First-principles data

## titanium niobium cobalt silicide (TiNbCo2Si2) (Cm, No. 8)
DFT (LDA) results
remark: doubtful: it includes the strain energy of another functional's geometry
mixing energy relative to NbCoSi and TiCoSi in the R-3m structure: -8.087 meV/atom